First-principles data

| formula | symmetry | case | functional | remark | result |
|---|---|---|---|---|---|
| Si–N bond cleavage by aqueous H₂F₃⁻ in the silicon nitride cluster model Si(NH₂)₂(OH)-NHSiH₃ | - | extra explicit waters: 3, etchant: 1 M, mechanism: associative | PBE0-D3(BJ)/SMD//B3LYP-D4 | this method missed its lab check; probably overstates the barrier, as another protonated group would leave first; ωB97M-V's Si-N barriers are far below those from measured etch rates | Gibbs energy barrier at 25 °C (largest rise from the reactants or any minimum reached first) 46.0 kJ/mol; log10 of the Eyring rate per bond in s⁻¹ (25 °C, 1 mol/L of etchant) 4.7 |
| Cl⁻ + Ga(OH)₂⁺ ion-pair channel of gas-phase GaCl(OH)₂ under electron impact | - | - | CCSD(T)//ωB97X-D3(BJ) | not checked against measurements | thermochemical threshold energy at 0 K 8.56 eV |
| free-standing 2H-phase WS₂ monolayer with one S atom replaced by NH₂ | - | - | r2SCAN+rVV10 | not checked against measurements | formation energy when neutral (from N2 gas, H2 gas and α-S) 1.57 eV |
| Mo solute atom at the [0001]-tilt Σ7 (21-30) symmetric GB in hexagonal close-packed Ru | - | solute at the Ru site with the most free volume, 1 atom per 0.61 nm² | r2SCAN | this method missed its lab check | segregation energy from a substitutional site in bulk Ru (negative if bound) -0.41 eV |
| β-Si₃N₄ | No. 176 | nearest-neighbor Ge_Si–V_N pair, N site with 3 Si ligands, mean bond length 1.73 Å, net spin moment 0 μB when the charge is +3 and 1 μB when it is +2 | HISS | one charge is never the lowest (negative U); this method missed its lab check | transition level above valence band (+3/+2) 1.08 eV; transition level below conduction band (+3/+2) 5.54 eV |
| InGaZnO4 | P2/m | vacancy of O next to interstitial H, with its cations ordered, on the O site with 3 In + 1 Zn neighbours at a mean 2.12 Å, net spin 1 μB at charge +2 and 0 μB at charge +1, in a metastable form at charge +1 | DD-r2SCAN | one charge is never the lowest (negative U); the pair isn't bound at some charges; such values missed their lab check | vertical emission energy if radiative (electron capture at charge +2) 0.22 eV; vertical photoionization energy (electron release from charge +1) 2.55 eV; vertical emission energy if radiative (hole capture at charge +1) 1.53 eV; vertical photoionization energy (hole release from charge +2) 3.86 eV |
| gas-phase dissociative electron attachment e⁻ + InCpMe2 → InCpMe + CH3⁻ | - | - | B2GP-PLYP-D3(BJ)//ωB97X-D3(BJ) | not checked against measurements | thermochemical threshold energy at 0 K 2.49 eV |
| wurtzite GaN with B on 16.7% of the cation sites | - | (0001) film at -1% biaxial strain, one quasi-random Ga40B8N48 cell, lowest unconstrained path found for polarization reversal in 48 formula units | LDA | not checked against measurements | switching barrier 120.5 meV per formula unit |
| HfZrO₄ | No. 7 | Sb_Hf, polar orthorhombic phase, Hf and Zr in alternate (001) planes, charge +1, atom: O with 1 Sb at 1.96 Å, 1 Hf at 2.22 Å and 1 Zr at 2.27 Å, 2.0 Å from the defect | PBEsol ΔSCF on r2SCAN geometries | such values missed their lab check | core-level O 1s binding-energy shift (relative to the same site in the perfect crystal) 0.67 eV; core-level O 1s binding-energy shift (relative to the mean over O's sites in the perfect crystal) 0.44 eV |
| one Au atom on a perfect GaSe monolayer without a substrate | - | at the site with the largest binding energy | r2SCAN+rVV10 | - | distance from the sheet's mid-plane 0.00 Å; Bader charge of Au -1.09 e; Hirshfeld moment of Au 0.09 μB; net spin moment 1 μB; shortest Au-Ga distance 2.52 Å |
| rhombohedral HfO₂ (111) slab model (space group R3, No. 146, 5 cation layers, no substrate) | - | Miller indices based on a 5.1 × 5.1 × 5.1 Å unit cell, F⁻ adsorption on the positive face and F-for-O substitution on the negative face, 1 of each per 44 Å² surface cell | r2SCAN+rVV10 | the same calculation in HSE06 missed its lab check; it may have no barrier to the lower form; only metastable; the k-mesh can miss a band edge | ionisation energy (from the bulk band edge, polarization's positive face) 7.95 eV; ionisation energy (from the bulk band edge, polarization's negative face) 7.40 eV |
| 5-layer stack of WSe2 in AbA CaC AbA CaC AcA stacking | - | sites labeled bottom to top, uppercase for anions and lowercase for cations | rev-vdW-DF2 | not checked against measurements | mean electrostatic potential at layer 2's atoms minus layer 1's (from the bottom) 60.6 mV; mean electrostatic potential at layer 3's atoms minus layer 2's (from the bottom) -49.9 mV; mean electrostatic potential at layer 4's atoms minus layer 3's (from the bottom) 50.4 mV; mean electrostatic potential at layer 5's atoms minus layer 4's (from the bottom) -9.2 mV |